Computed values

Q: What does DFT-r2SCAN give for the zinc manganese tin oxide ZnMnSn2O6 (R3, rhombohedral)?
A: The enthalpy of formation is -1.8 eV/atom.